DFT results

r²SCAN predicts that Nb on W's site next to a vacancy of Se in 2H-WSe2 in P63/mmc (2H polytype, at the measured lattice, charge -1) has a Bader charge of Se (mean over 2 atoms 4.1 Å from the defect's centre) of -0.57 e and a Bader charge of W (mean over 2 atoms 4.2 Å from the defect's centre) of 1.06 e. r²SCAN gives a substitutional Se impurity at the O site in beta-gallium oxide (charge +2, on the O site with 3 Ga at 1.84 to 1.94 Å, atom: Se with 1 O at 1.86 Å and 3 Ga at 2.35 to 2.68 Å, part of the defect) a Bader charge of Se (ground state) of -0.02 e.